DFT results

| crystal | space group | theory | remark | magnetic moment per atom [μB/atom] |
|---|---|---|---|---|
| Zr3Pr2O8Br2 | Pbcn | r2SCAN meta-GGA | 4f moments left out | 0.00 |
| MoZn15O16 | Cm | r2SCAN meta-GGA | - | 0.00 |
| PdTeI | P42/mmc | r²SCAN+rVV10 | - | 0.00 |
| GdO3N | Aem2 | r²SCAN+rVV10 | - | 0.00 |